First-principles data

## HfSSe, two-dimensional crystal
PBEsol results
mean electron mass: 0.30 m_e